First-principles data

With DD-RSH-CAM, we obtain for manganese replacing iron (MnFe) in SrLaFeSnO<sub>6</sub> [Pc, monoclinic] (substituted fraction x = 1/4) (remark: not the ground state) a theoretical HOMO-LUMO energy gap ΔE<sub>HL</sub> of 4.214 eV, a net μ<sub>spin</sub> per cell of 19 μ_B and a maximum local spin moment of 4.385 μ_B.
With r2SCAN+rVV10, we obtain for Cl substituting for Br (5-fold site) in Na2FeBr4 [Cmmm] (12.5% Cl) a net μ<sub>spin</sub> per cell of 8 μ_B and a maximum local spin moment of 3.635 μ_B.
With r2SCAN, we obtain for Zr<sub>2</sub>Pd<sub>9</sub>Cu [P4/mmm, tetragonal] a N(E) within ~0.4 eV of E<sub>F</sub> of 0.611 states/eV per atom.
Calculations on Ba<sub>2</sub>Pt [R-3m, rhombohedral] with r2SCAN yield a N(E) within ~0.2 eV of E<sub>F</sub> of 0.506 states/eV per atom and a ⟨v<sub>F</sub>⟩ of 4.537 10⁵ m/s.
With PBEsol, we obtain for a (110)-oriented TaMn<sub>4</sub>Al<sub>3</sub> surface [P4/mmm, tetragonal] (8.5 Å thick film) a N(E) within ~0.2 eV of E<sub>F</sub> of 0.821 states/eV per atom, a near-E<sub>F</sub> spin polarization of -39.97 % and a maximum local spin moment of 2.643 μ_B.
Calculations on a (10-11)-oriented Nb<sub>7</sub>Ir<sub>6</sub> surface [R-3m, rhombohedral] (13.4 Å thick film) with v2-sregTM yield a N(E) within ~0.2 eV of E<sub>F</sub> of 1.032 states/eV per atom.
With PET-OMAD-S (machine-learned potential), we obtain for TaTiMoPt [I4/mmm, tetragonal] an E<sub>form</sub> of -0.53 eV atom⁻¹.
Calculations on the (11-20) surface of HfTi2C2 [R-3m] (7.9 Å film) with r2SCAN yield a work function Φ of 3.25 eV.
With r2SCAN, we obtain for a neutral hafnium vacancy (VHf) in HfS<sub>2</sub> [Fd-3m, cubic] (24-atom supercell, S-rich conditions) (remark: doubtful: the cell, or its vacuum, may be too small for this result) an E<sub>f</sub> of 2.97 eV.
With LDA, we obtain for Ti<sub>3</sub>MoCo<sub>2</sub>Si<sub>3</sub> [Amm2, orthorhombic] (remark: doubtful: it includes the strain energy of another functional's geometry) an E<sub>form</sub> of -0.81 eV atom⁻¹.
With BEEF-vdW, we obtain for a (100)-oriented BaAgSF surface [P4/nmm, tetragonal] (8.4 Å thick film) a CBM depth below vacuum of 2.85 eV.
With MS-B86bl, we obtain for a neutral scandium vacancy (VSc) (6-fold site) in ordered Mg<sub>0.5</sub>Zn<sub>0.5</sub>Sc<sub>2</sub>O<sub>4</sub> [R3m, rhombohedral] (28-atom simulation cell) a net μ<sub>spin</sub> per cell of 3.001 μ_B and a maximum local spin moment of 0.690 μ_B.